With r²SCAN, harmonic, we obtain for LaPdSb (F-43m) (element: Pd) a one-dimensional root-mean-square displacement of palladium at 298 K from r2SCAN of 0.118 Å.